According to transition-state theory on rev-vdW-DF2//r2SCAN+rVV10, the reaction MoCl5 → MoCl4* + Cl* at a full inhibitor layer of benzotriazole (bound by benzotriazole → C6H4N3* + ½ H2; 5.0 per nm²) on bare TiN(100) slab (cell footprint 1.78 nm², gas pressure set to 10 Pa) (remark: not checked against measurements; from a constrained structure, not a true saddle; with estimated vibrations) has a log10 of the reaction probability at 400 °C of -36.3.
According to transition-state theory on ωB97M-V//r2SCAN+rVV10, the reaction N-H* + Hf(OiPr)4 → N-Hf(OiPr)3* + iPrOH (Hf(OiPr)4 = tetraisopropoxohafnium) at a full inhibitor layer of acetylacetone (enol) (bound by Hacac + NH2* → C5H7O2* + NH3; 3.4 per nm²), less one molecule per cell, on a-Si₃N₄ with 4.3 NH₂/nm² and 4.3 NH/nm² (cell footprint 1.16 nm², gas pressure set to 10 Pa) (remark: not checked against measurements; from a constrained structure, not a true saddle; its edge-sharing tetrahedra may be unusually reactive; one patch of a glass that a learned potential made; the slab has a lower form; with estimated vibrations) has a log10 of the reaction probability at 250 °C of -20.5.